Calculated properties

Sc2C3N6 in C2/m; r²SCAN; mean distance from the Sc site to its 7 nearest neighbours 2.290 Å